## monoclinic ordered Pd₄Te₀.₅Se₀.₅ [C2, #5]
r²SCAN results
density of states within about 0.4 eV of the Fermi energy: 0.692 states/eV per atom

## monoclinic CsSnFBr₂ [P2₁/m, #11]
r2SCAN+D3(BJ)+SOC results
hole effective mass (harmonic mean over directions): 1.404 m₀

## orthorhombic AgZn₂GaO₄ [Fmm2, #42]
HSE results
computed bandgap: 1.61 eV

## Cs3IrO4 [I4/mmm], Rh substituting for Ir, 1 in 4
r2SCAN+rVV10 results
remark: doubtful: it includes the strain energy of another functional's geometry
substitutional energy: 1.25 eV

## tetragonal TaPdZn₂ [P4/mmm, #123], neutral Pd monovacancy, 32-atom cell
r²SCAN results
density of states within about 0.4 eV of the Fermi energy: 0.427 states/eV per atom

## trigonal YAlSi₂(101̄1) slab [P3̄m1, #164], 16.9 Å film
vdW-DF2 results
density of states within about 0.2 eV of the Fermi energy: 0.333 states/eV per atom

## hexagonal Y₂Ni₃Cu [P6₃/mmc, #194]
DFT-LDA results
remark: doubtful: it includes the strain energy of another functional's geometry
formation enthalpy: -0.38 eV atom⁻¹

## tetragonal Sc₂Cu₂Sn(100) slab [P4/mbm, #127], 3.5 Å film
N12 results
surface energy σ: 1.52 J/m^2